First-principles data

According to r2SCAN, monoclinic Ni3ZnB2(1 0 0) [C2/m] (outermost layer Ni, subsurface B) has a surface formation energy of 2.30 J/m^2.

According to r2SCAN, orthorhombic Hf3CN2(0 1 0) [Immm] (outermost layer Hf3CN2, subsurface Hf3CN2) has a surface formation energy of 1.79 J/m^2.

According to r2SCAN, CsCl-type YbAg(1 1 1) (outermost layer a half layer of Ag, subsurface Yb) has a surface formation energy of 0.90 J/m^2.

At the r2SCAN level, cubic plutonium hexaboride(1 1 1) [Pm-3m] (outermost layer 3 B, subsurface Pu) shows a surface formation energy of 1.69 J/m^2.